Simulation summary

| formula | symmetry | case | functional | remark | result |
|---|---|---|---|---|---|
| Ga₃AlP₂As₂ | Pmm2 | at a pressure of 1.5 GPa | PBEsol | doubtful | orientationally averaged electronic relative permittivity ε_r,∞ 10.95; isotropically averaged refractive index n(λ → ∞) 3.309 |
| lanthanum selenide (LaSe₂) | Immm | +2.25% equibiaxial strain in (010), other strain components zero | PBEsol | doubtful | orientationally averaged electronic relative permittivity ε_r,∞ 7.490; isotropically averaged refractive index n(λ → ∞) 2.737 |
| sodium lithium tin bromide (NaLiSn₂Br₆) | R3 | - | LDA | doubtful | orientationally averaged electronic relative permittivity ε_r,∞ 4.192; isotropically averaged refractive index n(λ → ∞) 2.047; n_e − n_o -0.015 |
| ordered Hg₀.₂₅Mg₀.₇₅Te | Amm2 | +2% axial strain along [001] at fixed cross-section | PBEsol | doubtful | orientationally averaged electronic relative permittivity ε_r,∞ 7.393; isotropically averaged refractive index n(λ → ∞) 2.719 |